{"formula": "Ti3HfCN3", "sg": "P4/mmm", "case": "+3% uniaxial strain along [110]", "xc": "OFR2", "density of states within about 0.2 eV of the Fermi level [states/eV per atom]": 0.399}